Calculated properties

Crystal	Space group	Method	Mean interband ε2 from 800 to 2500 nm
La3Pt2Si4	C2/m	r2SCAN	30
Sr2Ca6Au	Fm-3m	r2SCAN	24